Simulation summary

Sn₈AuAgNi₄ (space group C2/m, monoclinic)
functional: MACE-MPA-0 (machine-learned potential)
bulk elastic modulus: 80 GPa

In₃AlMg₂Te₈ (space group C2, monoclinic)
functional: PET-OMAD-S (machine-learned potential)
bulk elastic modulus: 24 GPa

SnPtGe (space group F-43m)
functional: optB88-vdW
bulk elastic modulus: 89 GPa

IrFeVTa₅ (space group Pmm2, orthorhombic)
functional: PBEsol
bulk elastic modulus: 245 GPa

W₃Nb₅ (space group P4/mmm, tetragonal)
functional: PET-OMat-S (machine-learned potential)
bulk elastic modulus: 207 GPa

In₂AuPd (space group P3̄m1, trigonal)
functional: MACE-MPA-0 (machine-learned potential)
bulk elastic modulus: 73 GPa

Ru₂WV₃ (space group Cmmm, orthorhombic)
functional: PET-OMat-S (machine-learned potential)
bulk elastic modulus: 236 GPa

Rh₂K₂Se₃S (space group Cm, monoclinic)
functional: PET-OMat-S (machine-learned potential)
bulk elastic modulus: 53 GPa